The (V_In–V_P) defect complex in InP (indium phosphide) (charge 0) was studied in r2SCAN meta-GGA (remark: such values missed their lab check, which had only other elements; one k-point can split like atoms by about 0.3 eV), where its initial-state P 2p binding-energy shift from the perfect crystal (mean over 3 atoms 2.9 Å from the defect's centre) equals -0.61 eV, its initial-state In 3d binding-energy shift from the perfect crystal (mean over 3 atoms 3.7 Å from the defect's centre) equals 0.76 eV, its initial-state In 3d binding-energy shift from the perfect crystal (mean over 6 atoms 4.3 Å from the defect's centre) equals -0.23 eV, its initial-state In 3d binding-energy shift from the perfect crystal (mean over 3 atoms 5.1 Å from the defect's centre) equals -0.30 eV and its initial-state P 2p binding-energy shift from the perfect crystal (mean over 2 atoms 5.3 Å from the defect's centre) equals 0.36 eV.